ωB97M-V//r2SCAN+rVV10 run on EtOH adsorbed on bare α-MoO3(010), adsorbed without dissociation, 0.77/nm² finished: adsorption energy (negative if bound) = -0.38 eV
HSE06-D3//r2SCAN+rVV10 run on HCN adsorbed on hydroxylated α-cristobalite SiO2(101) with 4.9 single Si–OH groups per nm², adsorbed without dissociation, 0.61/nm² (remark: the same calculation in r2SCAN+rVV10 missed its lab check) finished: adsorption energy (negative if bound) = -0.63 eV
rev-vdW-DF2//r2SCAN+rVV10 run on adsorbed AlCl on hydroxylated alpha-Al2O3(0001), 15.3 bridging OH/nm², adsorbed without dissociation, 0.73/nm² (remark: not checked against measurements; partly dissociated, with a bond stretched by over 18%) finished: adsorption energy (negative if bound) = -1.12 eV
r2SCAN+rVV10 run on iPrOH adsorbed on hydroxylated hexagonal La2O3(0001), with 10.0 OH per nm², adsorbed without dissociation, 0.83/nm² (remark: not checked against measurements; one of several forms of this termination; the surface is metastable, as it has a lower form) finished: adsorption energy (negative if bound) = -1.19 eV
r2SCAN+rVV10 run on MoO2Cl2 adsorbed on the clean m-HfO2(001) surface, adsorbed without dissociation, 0.95/nm² (remark: not checked against measurements; partly dissociated, with a bond stretched by over 18%; the surface is metastable, as it has a lower form; at best metastable, as a reacted form is lower in r2SCAN+rVV10; a bond of the surface opens) finished: adsorption energy (negative if bound) = -3.91 eV
ωB97M-V//r2SCAN+rVV10 run on atomic Cl adsorbed on bare Si0.5Ge0.5(100), with buckled dimers (p(2×2)), areal density of adsorbates: 0.82 nm⁻² (remark: the same calculation in r2SCAN+rVV10 missed its lab check; one random arrangement of the alloy) finished: adsorption energy (negative if bound) = -3.85 eV, adsorption energy (against half a free Cl2 molecule) = -2.60 eV
ωB97M-V//r2SCAN+rVV10 run on benzaldehyde adsorbed on amorphous Si3N4 with 4.3 NH2 and 4.3 NH per nm², adsorbed without dissociation, 0.86/nm² (remark: not checked against measurements; one small patch, and a learned potential made the glass; the surface is metastable, as it has a lower form; at best metastable, as a reacted form is lower in r2SCAN+rVV10) finished: adsorption energy (negative if bound) = -0.86 eV
RPA@PBEsol//r2SCAN+rVV10 run on HCl on a clean germanium (100) surface, p(2×2) reconstruction with asymmetric (buckled) dimers, adsorbed without dissociation, 0.78/nm² (remark: not checked against measurements; at best metastable, as a reacted form is lower in r2SCAN+rVV10) finished: adsorption energy (negative if bound) = -0.15 eV
HSE06-D3//r2SCAN+rVV10 run on SiMe4 adsorbed on bare anatase TiO2(101), coverage 0.86 per nm², intact (remark: not checked against measurements) finished: adsorption energy (negative if bound) = -0.78 eV
optB88-vdW//rev-vdW-DF2 run on CO2 on Ir(111) with 5.8 preadsorbed CO per nm², simulation cell of 1.03 nm² in the surface plane (remark: the same calculation in rev-vdW-DF2 missed its lab check on clean surfaces) finished: adsorption energy (negative if bound) = -0.30 eV, change in adsorption energy from the clean surface (positive if weaker) = -0.07 eV
ωB97M-V//r2SCAN+rVV10 run on SiH3Cl on Si(111) whose top Si atoms each carry one H, adsorbed without dissociation, 0.87/nm² (remark: not checked against measurements) finished: adsorption energy (negative if bound) = -0.24 eV
RPBE-D3//r2SCAN+rVV10 run on atomic Cl adsorbed on hydroxylated β-Ga2O3(010), with 5.8 terminal OH and 5.8 bridging OH per nm², coverage 0.73 per nm² (remark: not checked against measurements) finished: adsorption energy (negative if bound) = -0.82 eV, adsorption energy (against half a free Cl2 molecule) = 0.47 eV
rev-vdW-DF2 run on TiCp2Cl2 adsorbed on bare Cu(111), adsorbed without dissociation, 1.14/nm² (remark: the same calculation in r2SCAN+rVV10 missed its lab check) finished: adsorption energy (negative if bound) = -1.08 eV
RPBE//rev-vdW-DF2 run on NH3 on Ru(0001) with 9.8 preadsorbed CH per nm², simulation cell of 1.02 nm² in the surface plane (remark: the same calculation in rev-vdW-DF2 missed its lab check on clean surfaces) finished: adsorption energy (negative if bound) = -0.39 eV, change in adsorption energy from the clean surface (positive if weaker) = 0.25 eV
r2SCAN+rVV10//rev-vdW-DF2 run on MoOF adsorbed on the Mo(110) surface precovered with 6.2 × 10^14 O atoms/cm², simulation cell of 1.12 nm² in the surface plane (remark: the same calculation in rev-vdW-DF2 missed its lab check on clean surfaces; the layer rearranges into a higher form than its reference, and a lower one may exist) finished: adsorption energy (negative if bound) = -4.71 eV, change in adsorption energy from the clean surface (positive if weaker) = 0.86 eV
HSE06-D3//r2SCAN+rVV10 run on MoCl5 on rutile-phase SnO2(110) bearing 4.7 singly coordinated OH and 4.7 bridging OH per nm², adsorbed without dissociation, 0.78/nm² (remark: not checked against measurements; depends on the slab's thickness) finished: adsorption energy (negative if bound) = -1.43 eV